- Ca2HfPbO6 (P21/c), (010) surface, 11.6 Å film: PBEsol electron affinity χ 4.4 eV
- Li2O, (311) film, about 14 Å thick, with Ag for the outermost Li: TM electron affinity χ 3.7 eV
- SrCa3Ge2 (Pmc2_1, #26), (110) surface, t_film = 12.8 Å: PBEsol electron affinity χ 2.2 eV
- ZrSn2S5Se (Cm, #8), 2D sheet, 1-layer slab: TASK electron affinity χ 5.3 eV
- In3Ga2PSb4 (R3m, #160), (11-20) surface, t_film = 4.4 Å: PBEsol electron affinity χ 3.8 eV
- Hf3TiS4Se4 (Pm, #6), 2D sheet, 1-layer slab: r2SCAN+D3(BJ) electron affinity χ 5.4 eV
- RaMg2S3 (Immm, #71), (010) surface, t_film = 7.8 Å: HSE06 electron affinity χ 2.2 eV
- Gd2S3-type scandia (Pnma, #62), (100) surface, t_film = 8.4 Å: HSE06 electron affinity χ 3.0 eV